First-principles data

ClO3F in R3m / BSE on r²SCAN / linear dichroism of the O K edge 4.149 Mb / depth of the O K edge's first peak under the conduction band by the Bethe-Salpeter equation 5.8 eV
LiOH in P4/nmm / BSE on r²SCAN / linear dichroism of the O K edge 4.471 Mb / depth of the O K edge's first peak under the conduction band by the Bethe-Salpeter equation 2.9 eV
monoclinic (NO)(ClF2) in Cm / BSE on r²SCAN / linear dichroism of the O K edge 14.523 Mb / depth of the O K edge's first peak under the conduction band by the Bethe-Salpeter equation 3.9 eV
monoclinic K2(NO2)I in Cm / BSE on r²SCAN / linear dichroism of the O K edge 8.848 Mb / depth of the O K edge's first peak under the conduction band by the Bethe-Salpeter equation 6.2 eV